First-principles data

* CaPdAl5 [P4/mmm]: DFT-r2SCAN n(Pd 4d) per atom summed over filled states 9.3, occupied Pd 4d band center relative to the Fermi level -4.75 eV, n(Al 3p) per atom summed over filled states 2.2, occupied Al 3p band center relative to the Fermi level -3.24 eV
* monoclinic Co$_{2}$Ge$_{2}$La$_{2}$N [C2/m]: DFT-r2SCAN n(La 5d) per atom summed over filled states 2.0, occupied La 5d band center relative to the Fermi level -2.67 eV, n(La 4f) per atom summed over filled states 0.2, occupied La 4f band center relative to the Fermi level -1.94 eV, n(Co 3d) per atom summed over filled states 7.7, occupied Co 3d band center relative to the Fermi level -2.23 eV
* monoclinic Bi$_{2}$HfTi$_{3}$ [C2/m]: DFT-r2SCAN n(Hf 5d) per atom summed over filled states 3.1, occupied Hf 5d band center relative to the Fermi level -2.14 eV, n(Ti 3d) per atom summed over filled states 2.9, occupied Ti 3d band center relative to the Fermi level -1.25 eV, n(Bi 6s) per atom summed over filled states 1.7, occupied Bi 6s band center relative to the Fermi level -11.62 eV
* cubic C$_{3}$LaY [I2$_{1}$3]: DFT-r2SCAN n(La 5d) per atom summed over filled states 2.0, occupied La 5d band center relative to the Fermi level -3.33 eV, n(La 4f) per atom summed over filled states 0.2, occupied La 4f band center relative to the Fermi level -2.53 eV, n(Y 4d) per atom summed over filled states 1.8, occupied Y 4d band center relative to the Fermi level -2.84 eV
* Ca5Sn3 [P63/mcm]: DFT-r2SCAN n(Sn 5s) per atom summed over filled states 1.7, occupied Sn 5s band center relative to the Fermi level -6.77 eV, n(Sn 5p) per atom summed over filled states 4.1, occupied Sn 5p band center relative to the Fermi level -1.29 eV
* cubic CoGaMnRh [F-43m]: DFT-r2SCAN n(Ga 4s) per atom summed over filled states 1.2, occupied Ga 4s band center relative to the Fermi level -7.46 eV, n(Ga 4p) per atom summed over filled states 2.6, occupied Ga 4p band center relative to the Fermi level -3.80 eV
* orthorhombic MoTi [Cmmm]: DFT-r2SCAN n(Ti 3d) per atom summed over filled states 2.9, occupied Ti 3d band center relative to the Fermi level -1.54 eV, n(Mo 4d) per atom summed over filled states 5.4, occupied Mo 4d band center relative to the Fermi level -2.00 eV
* tetragonal Ag$_{2}$BaPa$_{2}$S$_{7}$ [I4/mmm]: r2SCAN+rVV10 n(Ag 4d) per atom summed over filled states 9.8, occupied Ag 4d band center relative to the valence band maximum -4.09 eV, n(Ba 5p) per atom summed over filled states 6.0, occupied Ba 5p band center relative to the valence band maximum -13.87 eV, n(Pa 6d) per atom summed over filled states 2.8, n(Pa 5f) per atom summed over filled states 1.7